Simulation summary

Q: What does HSE12s give for BaSrNCl (R3m, rhombohedral)?
A: The theoretical Eg is 2.5 eV.

Task: estimate the PBEsol result for MnFe5Ni intermetallic (R3m, rhombohedral) (remark: doubtful).
Answer: DOS within ~0.4 eV of EF 1.486 states/eV per atom, spin polarisation near the Fermi level 0.99 % and maximum site-projected spin moment 1.564 μ_B

Task: estimate the PBEsol result for La2NiSn4 intermetallic (Amm2, orthorhombic).
Answer: lattice constant a 4.498 Å, b-axis length 4.517 Å, length of lattice vector c 17.41 Å, volumetric mass density 7.616 g/cm^3, average distance from each atom to its closest neighbor 2.799 Å and shortest interatomic distance d_min 2.486 Å

Q: What does B3PW91 give for Nb at the Sn position (Nb_Sn) in AgInSnTe4 (silver indium tin telluride) (I-4, tetragonal) (substituted fraction x = 1/5)?
A: The theoretical widest DOS gap near the Fermi level EF is 1.331 eV, the theoretical gap between the highest occupied and lowest unoccupied levels is 1.331 eV, the net magnetic moment of the simulation cell (spin only) is 1 μ_B and the maximum site-projected spin moment is 0.756 μ_B.

Q: What does LDA give for a neutral Au monovacancy (V_Au) in KAuC2 (potassium gold carbide) (P4/mmm, tetragonal) (32-atom simulation cell) (remark: doubtful: the moment doesn't fit the electron count, so bands are partly filled on this k-mesh)?
A: The net magnetic moment of the simulation cell (spin only) is 0.702 μ_B and the maximum site-projected spin moment is 0.279 μ_B.

Task: estimate the r2SCAN+D3(BJ) result for an atomically thin sheet of Ge3As2P (C2/m, monoclinic) (1L).
Answer: EA 3.8 eV

Task: estimate the optB88-vdW result for the (11-20) surface plane of NiTe (nickel telluride) (R3m, rhombohedral) (d_slab = 10.3 Å) (remark: doubtful: it includes the strain energy of another functional's geometry).
Answer: surface energy 0.7 J/m²

Q: What does LDA give for Zr2PtSi2 (zirconium platinum silicide) (P4/mbm, tetragonal) (remark: doubtful: it includes the strain energy of another functional's geometry)?
A: The enthalpy of formation is -1.1 eV/atom.

Q: What does r2SCAN+D3(BJ) give for a sheet of Hf3SnSe8 (P2/m) (1 layer)?
A: The energy of cleavage is 0.3 J/m².

Q: What does HSE06 give for Mg2CdZn5O8 (magnesium cadmium zinc oxide) (P3m1, trigonal)?
A: The theoretical widest DOS gap near the Fermi level EF is 1.787 eV and the theoretical gap between the highest occupied and lowest unoccupied levels is 1.787 eV.

Q: What does HSE06 give for Zn substituting for Zr in monoclinic ZrO2 (P21/c) (1 in 8)?
A: The substitution energy is 11.2 eV.

Task: estimate the r2SCAN result for Pb at the In position (Pb_In) (site 2 of 2) in In3AlAs2Sb2 (Amm2, orthorhombic) (substituted fraction x = 1/12).
Answer: substitution energy 1.1 eV

Task: estimate the r2SCAN result for the (101) surface plane of BaCaZn intermetallic (P4/nmm, tetragonal) (d_slab = 11.1 Å).
Answer: average distance from each atom to its closest neighbor 3.217 Å, height difference between the highest and lowest nuclei in the film 9.847 Å and shortest interatomic distance d_min 2.969 Å

Task: estimate the r2SCAN result for a neutral Nb vacancy in TiTa2NbMo4 (R-3m) (32-atom cell).
Answer: average outward displacement of the defect's nearest neighbors -0.079 Å and largest displacement of a host atom 0.088 Å

Q: What does r2SCAN give for Ti2Mn2Co2GaAl (P-4m2) (remark: doubtful)?
A: The lattice constant a is 4.243 Å and the length of lattice vector c is 6.012 Å.

Q: What does PBEsol give for a neutral O interstitial (O_i) in Rb2ThCl2I4 (C2/m, monoclinic) (pure-element reservoirs, 36-atom supercell)?
A: The defect formation energy is -1.1 eV.

Q: What does LDA give for the (11-20) surface plane of GaAl3As3Sb (P3m1, trigonal) (d_slab = 10.2 Å)?
A: The E_vac − E_VBM is 5.1 eV.

Task: estimate the PBEsol result for Y3CuO (yttrium copper oxide) (Cmcm, orthorhombic).
Answer: bulk modulus B 85 GPa

Q: What does r2SCAN give for the (110) surface plane of V3Mn2Co intermetallic (P4/mmm, tetragonal) (d_slab = 8.1 Å) (remark: doubtful)?
A: The magnetic moment is 0.3 Bohr magnetons per atom.

Q: What does HSE06 give for a neutral Rh-on-Sc antisite (8-fold site) in Sc3Rh4Cu (R-3m) (32-atom cell)?
A: The DOS within ~0.4 eV of EF is 0.433 states/eV per atom.

Task: estimate the HSE06 result for S at the As position (S_As) (site 3 of 3) in Al6P2As3Sb (P3m1, trigonal) (substituted fraction x = 1/9) (remark: doubtful).
Answer: theoretical widest DOS gap near the Fermi level EF 0.890 eV

Task: estimate the LDA result for the (001) surface plane of GaAl4N5 (gallium aluminum nitride) (Immm, orthorhombic) (d_slab = 21.7 Å).
Answer: E_vac − E_VBM 4.8 eV

Q: What does HSE06 give for Ge at the Ga position (Ge_Ga) in In3Ga2AlSb6 (indium gallium aluminum antimonide) (P2, monoclinic) (substituted fraction x = 1/4)?
A: The theoretical gap between the highest occupied and lowest unoccupied levels is 0.000 eV.

Task: estimate the EAM (force field) result for the (110) surface plane of L21 TiFe2Al (d_slab = 4.1 Å).
Answer: surface energy 1.5 J/m²